{"formula": "ordered Mg0.6Hg0.4", "sg": "P4/mbm", "xc": "DFT-r2SCAN", "width of the spectral range with hyperbolic behavior [eV]": 0.00, "metric chroma (C*)": 3, "L* value": 90, "a*": 3, "CIE b*": -2, "minimum ħω_p over polarizations [eV]": 6.99}